First-principles data

| crystal | space group | system | theory | E_surf [J/m²] |
|---|---|---|---|---|
| Ca2Pd6B | Fm-3m | (331) surface | GGA-PBEsol | 1.58 |